Simulation summary

## clean Ge(100)-p(2×2) with buckled dimers, one impact of a neutral 25 eV Ar atom, incident along the normal, on a line that passes 0.78 Å from Ge 3.0 Å below the top and 1.28 Å from Ge 4.4 Å below the top, slab at 0 K
r2SCAN molecular dynamics results
remark: one trajectory, not a mean
kinetic energy of the atoms that stay (at the run's end, after 228 fs): 4.09 eV
gain in potential energy (at the run's end, after 228 fs): 12.83 eV
energy carried off by the damping that stands for the surrounding solid (at the run's end, after 228 fs): 1.68 eV

## bare Pt(111), one impact of a neutral 6.8 eV Xe atom, incident at 45° from the normal, on a line that passes 1.40 Å from Pt at the top and 1.12 Å from Pt at the top, slab at 0 K
r2SCAN molecular dynamics results
remark: one trajectory, not a mean
kinetic energy of the atoms that stay (at the run's end, after 437 fs): 0.88 eV
gain in potential energy (at the run's end, after 437 fs): 1.30 eV
energy carried off by the damping that stands for the surrounding solid (at the run's end, after 437 fs): 0.81 eV

## silicon (100) (clean p(2×2) buckled-dimer starting surface, added fluorine coverage 13.5 nm⁻²), one impact of a neutral 25 eV Ar atom, incident along the normal, on a line that passes 1.99 Å from F 0.9 Å above the top and 1.23 Å from F 0.2 Å below the top, slab at 0 K
r2SCAN molecular dynamics results
remark: one trajectory, not a mean
kinetic energy of the atoms that stay (at the run's end, after 336 fs): 6.36 eV
gain in potential energy (at the run's end, after 336 fs): 11.43 eV
energy carried off by the damping that stands for the surrounding solid (at the run's end, after 336 fs): 4.86 eV

## pristine monoclinic HfO2(-111), one impact of a neutral 50 eV Ar atom, incident along the normal, aimed at a point 0.1 Å from the highest atom, which is O, on a line that passes 0.10 Å from O at the top and 1.82 Å from Hf 0.9 Å below the top, slab at 0 K
r2SCAN molecular dynamics results
remark: one trajectory, not a mean
kinetic energy of the atoms that stay (at the run's end, after 302 fs): 16.12 eV
gain in potential energy (at the run's end, after 302 fs): 19.19 eV
energy carried off by the damping that stands for the surrounding solid (at the run's end, after 302 fs): 13.84 eV

## monolayer of MoS2, one impact of a neutral 25 eV H atom, incident along the normal, aimed at a point 0.1 Å from the highest Mo atom, on a line that passes 1.77 Å from S at the top and 1.80 Å from S at the top, slab at 0 K
r2SCAN molecular dynamics results
remark: one trajectory, not a mean
kinetic energy of the atoms that stay (at the run's end, after 75 fs): 0.33 eV
gain in potential energy (at the run's end, after 75 fs): 0.73 eV
energy carried off by the damping that stands for the surrounding solid (at the run's end, after 75 fs): 0.00 eV

## Si0.5Ge0.5(100)-(2×1), with one Cl on each dimer atom, one impact of a neutral 25 eV Ar atom, incident along the normal, on a line that passes 0.53 Å from Cl 2.0 Å above the top and 1.22 Å from Ge at the top, slab at 0 K
r2SCAN molecular dynamics results
remark: one trajectory, not a mean
kinetic energy of the atoms that stay (at the run's end, after 344 fs): 5.60 eV
gain in potential energy (at the run's end, after 344 fs): 12.01 eV
energy carried off by the damping that stands for the surrounding solid (at the run's end, after 344 fs): 3.85 eV

## clean W(110), one impact of a neutral 35 eV Ar atom, incident along the normal, on a line that passes 0.87 Å from W at the top and 0.84 Å from W 2.1 Å below the top, slab at 0 K
r2SCAN molecular dynamics results
remark: one trajectory, not a mean
kinetic energy of the atoms that stay (at the run's end, after 344 fs): 3.60 eV
gain in potential energy (at the run's end, after 344 fs): 5.44 eV
energy carried off by the damping that stands for the surrounding solid (at the run's end, after 344 fs): 5.41 eV

## clean Ru(0001), one impact of a neutral 25 eV H atom, at normal incidence, aiming point 0.1 Å from the highest Ru atom, line of incidence 0.10 Å from surface Ru and 1.48 Å from Ru at a depth of 2.0 Å, substrate at 0 K
r2SCAN molecular dynamics results
remark: the pseudopotentials make the closest collision's repulsion too high; the error in the total energy is over a tenth of the energy lost; one trajectory, not a mean; leaves out the loss to the electrons, which may be larger
kinetic energy of the atoms that stay (at the run's end, after 70 fs): 0.44 eV
gain in potential energy (at the run's end, after 70 fs): 0.53 eV
energy carried off by the damping that stands for the surrounding solid (at the run's end, after 70 fs): 0.00 eV

## clean Cu(111), one impact of a neutral 5 eV F atom, at normal incidence, aiming point 0.1 Å from the highest Cu atom, line of incidence 0.10 Å from surface Cu and 1.36 Å from Cu at a depth of 2.1 Å, substrate at 0 K
r2SCAN molecular dynamics results
remark: the total energy wasn't well conserved; an atom too slow to escape was removed all the same; one trajectory, not a mean
kinetic energy of the atoms that stay (at the run's end, after 131 fs): 1.91 eV
gain in potential energy (at the run's end, after 131 fs): 2.77 eV
energy carried off by the damping that stands for the surrounding solid (at the run's end, after 131 fs): 0.06 eV

## graphite(0001), one impact of a neutral 5 eV Ar atom, incident at 45° from the normal, on a line that passes 1.90 Å from C at the top and 0.92 Å from C at the top, slab at 0 K
r2SCAN molecular dynamics results
remark: the total energy wasn't well conserved; one trajectory, not a mean
kinetic energy of the atoms that stay (at the run's end, after 224 fs): 1.42 eV
gain in potential energy (at the run's end, after 224 fs): 0.50 eV
energy carried off by the damping that stands for the surrounding solid (at the run's end, after 224 fs): 0.50 eV

## amorphous SiO2 (1.4 free OH nm⁻²), one impact of a neutral 25 eV Ar atom, incident along the normal, aimed at a point 0.1 Å from the highest Si atom, on a line that passes 1.28 Å from O at the top and 1.96 Å from H 0.1 Å above the top, slab at 0 K
r2SCAN molecular dynamics results
remark: one trajectory, not a mean; a learned potential made the glass
kinetic energy of the atoms that stay (at the run's end, after 163 fs): 8.19 eV
gain in potential energy (at the run's end, after 163 fs): 11.87 eV
energy carried off by the damping that stands for the surrounding solid (at the run's end, after 163 fs): 1.80 eV

## clean Mo(110), one impact of a neutral 15 eV Ar atom, at normal incidence, aiming point 0.1 Å from the highest Mo atom, line of incidence 0.10 Å from surface Mo and 1.47 Å from Mo at a depth of 2.1 Å, substrate at 0 K
r2SCAN molecular dynamics results
remark: one trajectory, not a mean
kinetic energy of the atoms that stay (at the run's end, after 310 fs): 3.32 eV
gain in potential energy (at the run's end, after 310 fs): 5.26 eV
energy carried off by the damping that stands for the surrounding solid (at the run's end, after 310 fs): 2.27 eV